Simulation summary

Task: estimate the HSE result for a C atom (bonded to 4 Si at 1.85 to 2.14 Å; 3.0 Å from the defect's centre; 3.8 Å into the 4H-SiC from the interface) at a C vacancy (charge -2; 5.6 Å into the 4H-SiC from the interface) in a stack of SiO2/4H-SiC(1-100) interface (remark: one small model of the interface).
Answer: intrinsic-atomic-orbital (IAO) charge of C (ground state) -1.07 e